Calculated properties

r2SCAN meta-GGA gives BaMgCuSn2 in I-4m2 a Sn 5p electron count per atom (filled states) of 3.7 and an occupied Sn 5p band center relative to the Fermi level of -2.13 eV.
r2SCAN meta-GGA gives Y2PdCu in P4/mmm an Y 4d electron count per atom (filled states) of 2.1, an occupied Y 4d band center relative to the Fermi level of -2.17 eV, a Pd 4d electron count per atom (filled states) of 9.3, an occupied Pd 4d band center relative to the Fermi level of -3.41 eV, a Cu 3d electron count per atom (filled states) of 9.7 and an occupied Cu 3d band center relative to the Fermi level of -3.14 eV.
r2SCAN meta-GGA predicts that Cu6SnWS8 in P-4m2 has a Cu 3d electron count per atom (filled states) of 9.7, an occupied Cu 3d band center relative to the Fermi level of -2.17 eV, a Sn 5s electron count per atom (filled states) of 1.2, an occupied Sn 5s band center relative to the Fermi level of -8.89 eV, a Sn 5p electron count per atom (filled states) of 2.0 and a W 5d electron count per atom (filled states) of 4.7.
r2SCAN meta-GGA predicts that Sr3Ga2HfO8 in P-3m1 has an O 2p electron count per atom (filled states) of 5.1 and a DOS-weighted average of E − E_VBM over occupied O 2p states of -1.94 eV.
r2SCAN meta-GGA gives LaGdCu2O2S2 in P4mm a Gd 4f electron count per atom (filled states) of 7.1, a DOS-weighted average of E − E_VBM over occupied Gd 4f states of -4.46 eV, a Cu 3d electron count per atom (filled states) of 9.8, a DOS-weighted average of E − E_VBM over occupied Cu 3d states of -2.10 eV, an O 2p electron count per atom (filled states) of 4.7 and a DOS-weighted average of E − E_VBM over occupied O 2p states of -3.59 eV.
r2SCAN meta-GGA predicts that Ba2Pt5Ga4 in Fmmm has a Ba 5p electron count per atom (filled states) of 5.9, an occupied Ba 5p band center relative to the Fermi level of -13.58 eV, a Pt 5d electron count per atom (filled states) of 9.1, an occupied Pt 5d band center relative to the Fermi level of -3.57 eV, a Ga 4s electron count per atom (filled states) of 1.3 and an occupied Ga 4s band center relative to the Fermi level of -6.85 eV.
r²SCAN+U predicts that Ba2CuOsO6 in I4/mmm has a Ba 5p electron count per atom (filled states) of 5.9, an occupied Ba 5p band center relative to the Fermi level of -11.78 eV, a Cu 3d electron count per atom (filled states) of 9.2, an occupied Cu 3d band center relative to the Fermi level of -4.67 eV, an Os 5d electron count per atom (filled states) of 5.1 and an occupied Os 5d band center relative to the Fermi level of -5.41 eV.
r2SCAN meta-GGA gives Y6RhSe5 in C2/m an Y 4d electron count per atom (filled states) of 2.1, a Rh 4d electron count per atom (filled states) of 8.3, an occupied Rh 4d band center relative to the Fermi level of -2.68 eV, a Se 4p electron count per atom (filled states) of 4.7 and an occupied Se 4p band center relative to the Fermi level of -4.71 eV.
r²SCAN+rVV10 predicts that KGe2SbBr8 in P-1 has a K 3p electron count per atom (filled states) of 6.0, a DOS-weighted average of E − E_VBM over occupied K 3p states of -12.86 eV, a Ge 4s electron count per atom (filled states) of 1.9, a DOS-weighted average of E − E_VBM over occupied Ge 4s states of -6.47 eV, a Ge 4p electron count per atom (filled states) of 1.7 and a Sb 5s electron count per atom (filled states) of 2.0.
r2SCAN meta-GGA predicts that Ag4ScF7 in C2/m has an Ag 4d electron count per atom (filled states) of 9.9, a DOS-weighted average of E − E_VBM over occupied Ag 4d states of -1.34 eV, a Sc 3d electron count per atom (filled states) of 1.0, a DOS-weighted average of E − E_VBM over occupied Sc 3d states of -5.05 eV, a F 2p electron count per atom (filled states) of 5.7 and a DOS-weighted average of E − E_VBM over occupied F 2p states of -4.09 eV.
r2SCAN meta-GGA gives BaNiGe in C2/m a Ge 4p electron count per atom (filled states) of 3.6 and an occupied Ge 4p band center relative to the Fermi level of -2.38 eV.
r2SCAN meta-GGA gives LaCuSn2 in Cmcm a Sn 5s electron count per atom (filled states) of 1.4, an occupied Sn 5s band center relative to the Fermi level of -7.90 eV, a Sn 5p electron count per atom (filled states) of 2.9 and an occupied Sn 5p band center relative to the Fermi level of -3.12 eV.
r2SCAN meta-GGA predicts that copper(I) hexafluoroarsenate in Fm-3m has a F 2p electron count per atom (filled states) of 5.4 and an occupied F 2p band center relative to the Fermi level of -6.36 eV.
r2SCAN meta-GGA predicts that Ti2NbPt3 in Imma has a Ti 3d electron count per atom (filled states) of 2.8, an occupied Ti 3d band center relative to the Fermi level of -2.12 eV, a Nb 4d electron count per atom (filled states) of 4.3, an occupied Nb 4d band center relative to the Fermi level of -2.52 eV, a Pt 5d electron count per atom (filled states) of 8.8 and an occupied Pt 5d band center relative to the Fermi level of -4.19 eV.
r2SCAN meta-GGA gives LaRh2ZnSi in P4/nmm a La 5d electron count per atom (filled states) of 2.2, an occupied La 5d band center relative to the Fermi level of -2.92 eV, a La 4f electron count per atom (filled states) of 0.2, an occupied La 4f band center relative to the Fermi level of -2.07 eV, a Rh 4d electron count per atom (filled states) of 8.5 and an occupied Rh 4d band center relative to the Fermi level of -2.87 eV.
r2SCAN meta-GGA gives RuIr2Zn in P4/mmm a Ru 4d electron count per atom (filled states) of 7.1, an occupied Ru 4d band center relative to the Fermi level of -3.53 eV, an Ir 5d electron count per atom (filled states) of 8.0, an occupied Ir 5d band center relative to the Fermi level of -3.35 eV, a Zn 3d electron count per atom (filled states) of 10 and an occupied Zn 3d band center relative to the Fermi level of -7.41 eV.
r2SCAN meta-GGA gives TaRhPt2 in P4/mmm a Ta 5d electron count per atom (filled states) of 3.7, an occupied Ta 5d band center relative to the Fermi level of -4.36 eV, a Rh 4d electron count per atom (filled states) of 8.3, an occupied Rh 4d band center relative to the Fermi level of -3.35 eV, a Pt 5d electron count per atom (filled states) of 8.9 and an occupied Pt 5d band center relative to the Fermi level of -4.54 eV.
r²SCAN+rVV10 gives Fr2Rh3S4 in Fmmm a Rh 4d electron count per atom (filled states) of 8.0, a DOS-weighted average of E − E_VBM over occupied Rh 4d states of -2.45 eV, a S 3p electron count per atom (filled states) of 4.6 and a DOS-weighted average of E − E_VBM over occupied S 3p states of -3.71 eV.
r2SCAN meta-GGA predicts that NbNi6Sb in Pmm2 has a Nb 4d electron count per atom (filled states) of 4.4, an occupied Nb 4d band center relative to the Fermi level of -3.18 eV, a Ni 3d electron count per atom (filled states) of 8.9, an occupied Ni 3d band center relative to the Fermi level of -2.10 eV, a Sb 5s electron count per atom (filled states) of 1.5 and an occupied Sb 5s band center relative to the Fermi level of -11.31 eV.
r2SCAN meta-GGA predicts that VMn2Si6 in C222 has a V 3d electron count per atom (filled states) of 4.4, an occupied V 3d band center relative to the Fermi level of -2.32 eV, a Mn 3d electron count per atom (filled states) of 6.2, an occupied Mn 3d band center relative to the Fermi level of -2.38 eV, a Si 3p electron count per atom (filled states) of 2.8 and an occupied Si 3p band center relative to the Fermi level of -5.58 eV.
r2SCAN meta-GGA gives ordered Hf0.2Zr0.8C in I4/mmm a Hf 5d electron count per atom (filled states) of 2.7, a Zr 4d electron count per atom (filled states) of 2.7, a C 2p electron count per atom (filled states) of 3.3 and an occupied C 2p band center relative to the Fermi level of -2.61 eV.
r²SCAN+U predicts that BaMnSi3O9 in P-6c2 has an O 2p electron count per atom (filled states) of 5.1 and a DOS-weighted average of E − E_VBM over occupied O 2p states of -2.85 eV.
r²SCAN+rVV10 predicts that Ba2Eu2BiSbO in I4mm has a Ba 5p electron count per atom (filled states) of 5.9, an occupied Ba 5p band center relative to the Fermi level of -14.39 eV, a Eu 5d electron count per atom (filled states) of 1.3, an occupied Eu 5d band center relative to the Fermi level of -3.30 eV, a Eu 4f electron count per atom (filled states) of 6.9 and an occupied Eu 4f band center relative to the Fermi level of -0.32 eV.
r²SCAN+rVV10 gives CsYIn2Cl6 in R3 a Cl 3p electron count per atom (filled states) of 5.5 and a DOS-weighted average of E − E_VBM over occupied Cl 3p states of -2.43 eV.
r2SCAN meta-GGA predicts that CsKB8O12F2 in P321 has an O 2p electron count per atom (filled states) of 4.9, a DOS-weighted average of E − E_VBM over occupied O 2p states of -2.68 eV, a F 2p electron count per atom (filled states) of 5.6 and a DOS-weighted average of E − E_VBM over occupied F 2p states of -2.55 eV.
r²SCAN+rVV10 gives La3SeS3 in R-3 a La 5d electron count per atom (filled states) of 1.8, a La 4f electron count per atom (filled states) of 0.2, an occupied La 4f band center relative to the Fermi level of -3.24 eV, a Se 4p electron count per atom (filled states) of 4.5, an occupied Se 4p band center relative to the Fermi level of -3.61 eV and a S 3p electron count per atom (filled states) of 4.6.
r2SCAN meta-GGA gives NbFeGe in P-62m a Ge 4p electron count per atom (filled states) of 3.1 and an occupied Ge 4p band center relative to the Fermi level of -4.13 eV.
r2SCAN meta-GGA gives YAgAl in Pnma an Y 4d electron count per atom (filled states) of 2.0, an occupied Y 4d band center relative to the Fermi level of -2.05 eV, an Ag 4d electron count per atom (filled states) of 9.7, an occupied Ag 4d band center relative to the Fermi level of -5.43 eV, an Al 3p electron count per atom (filled states) of 2.6 and an occupied Al 3p band center relative to the Fermi level of -2.09 eV.
r2SCAN meta-GGA gives ZrNiZn4 in Pmma a Zr 4d electron count per atom (filled states) of 3.6, an occupied Zr 4d band center relative to the Fermi level of -1.96 eV, a Ni 3d electron count per atom (filled states) of 9.0, an occupied Ni 3d band center relative to the Fermi level of -2.09 eV, a Zn 3d electron count per atom (filled states) of 10 and an occupied Zn 3d band center relative to the Fermi level of -7.39 eV.
r²SCAN+rVV10 gives TaAu3Po4 in P-43m a Ta 5d electron count per atom (filled states) of 4.0, a DOS-weighted average of E − E_VBM over occupied Ta 5d states of -2.34 eV, an Au 5d electron count per atom (filled states) of 9.6, a DOS-weighted average of E − E_VBM over occupied Au 5d states of -4.53 eV, a Po 6p electron count per atom (filled states) of 4.3 and a DOS-weighted average of E − E_VBM over occupied Po 6p states of -3.17 eV.
r2SCAN meta-GGA gives YCoAl4 in Cmcm an Y 4d electron count per atom (filled states) of 2.3, an occupied Y 4d band center relative to the Fermi level of -2.39 eV, a Co 3d electron count per atom (filled states) of 8.1, an occupied Co 3d band center relative to the Fermi level of -1.63 eV, an Al 3p electron count per atom (filled states) of 2.1 and an occupied Al 3p band center relative to the Fermi level of -3.32 eV.
r²SCAN+rVV10 gives Tl3Mn2USe6 in C2/m a U 5f electron count per atom (filled states) of 2.9, a DOS-weighted average of E − E_VBM over occupied U 5f states of -1.15 eV, a Se 4p electron count per atom (filled states) of 4.6 and a DOS-weighted average of E − E_VBM over occupied Se 4p states of -2.68 eV.